PBEsol gives the rock-salt phase of BeO (stress-free, space group Fm-3m, pseudocubic axes a ≤ b ≤ c) (remark: the rock-salt cell is probably only metastable) a lattice constant a of 3.624 Å, a lattice constant b of 3.624 Å, a lattice constant c of 3.624 Å and a volume per formula unit of 11.89 Å³.